Pd/α-Ga$_{2}$O$_{3}$(0001); r2SCAN; γ$_{int}$: 1.62 J/m2
rocksaline MgMoN$_{2}$(10$\bar{1}$0)/chalcopyrite CuAlTe$_{2}$(103) heterojunction; r²SCAN+rVV10 with HSE06 band edges; valence band discontinuity ΔE$_{v}$ (positive if higher in MgMoN$_{2}$): 0.36 eV; conduction band discontinuity ΔE$_{c}$ (positive if higher in MgMoN$_{2}$): -0.47 eV
rhombohedral B$_{6}$As(10$\bar{1}$1) with a δ-NbN(100) overlayer; r²SCAN+rVV10 with HSE06 band edges (remark: this method failed a lab check: a barrier's change between two metals on one substrate); φ$_{Bn}$: 1.59 eV; φ$_{Bp}$: 1.80 eV
Nb$_{3}$Au$_{2}$/Ge(100); r2SCAN; γ$_{int}$: 0.67 J/m2
Al0.9375Ga0.0625Sb/InAs on InAs(110); HSE06 with spin–orbit coupling; conduction band discontinuity ΔE$_{c}$ (positive if higher in InAs): -1.338 eV; valence band discontinuity ΔE$_{v}$ (positive if higher in Al$_{0.9375}$Ga$_{0.0625}$Sb): 0.293 eV; calculated energy gap of Al$_{0.9375}$Ga$_{0.0625}$Sb: 1.345 eV; calculated energy gap of InAs: 0.300 eV
Al$_{0.125}$Ga$_{0.875}$As$_{0.875}$P$_{0.125}$/GaAs, pseudomorphic on GaAs(110); HSE06 with spin–orbit coupling; conduction band discontinuity ΔE$_{c}$ (positive if higher in GaAs): -0.106 eV; valence band discontinuity ΔE$_{v}$ (positive if higher in Al$_{0.125}$Ga$_{0.875}$As$_{0.875}$P$_{0.125}$): -0.108 eV; calculated energy gap of Al$_{0.125}$Ga$_{0.875}$As$_{0.875}$P$_{0.125}$: 1.518 eV; calculated energy gap of GaAs: 1.304 eV
tetragonal Hf$_{5}$Te$_{4}$(110) grown on cubic ScAl$_{3}$(100); r²SCAN+rVV10; separation work: 1.42 J/m2; shortest nearest-neighbor distance across the interface: 2.77 angstrom; contact potential difference V$_{CPD}$: -0.95 eV
tetragonal ZrO$_{2}$(001) grown on tetragonal TiAl(110); r²SCAN+rVV10 (remark: an idealized interface; this method failed its lab check); ion-clamped inverse interfacial capacitance C$_{i}$⁻¹: -2.7 m²/F; clamped-ion equivalent oxide thickness change ΔEOT: -0.9 angstrom
hexagonal Nb$_{3}$Se$_{4}$(10$\bar{1}$0) grown on CsCl-type TbZn(110); r²SCAN+rVV10; separation work: 2.04 J/m2; shortest nearest-neighbor distance across the interface: 2.84 angstrom; contact potential difference V$_{CPD}$: 1.28 eV
Pm-3m ScRh3(110) on I4/mmm Pt2Si(112); r²SCAN+rVV10; separation work: 4.39 J/m2; shortest nearest-neighbor distance across the interface: 2.33 angstrom; contact potential difference V$_{CPD}$: -0.84 eV
ML MoS$_{2}$/Ti(0001) interface; r²SCAN+rVV10; W$_{ad}$ (unrelaxed): 2.446 J/m2; height of the monolayer above the substrate surface: 2.09 angstrom; work function Φ of the contact: 4.656 eV; ΔE$_{vac}$ on adding the sheet: 0.290 eV
PdGa$_{5}$/ZnO(10$\bar{1}$0); r2SCAN; γ$_{int}$: 0.41 J/m2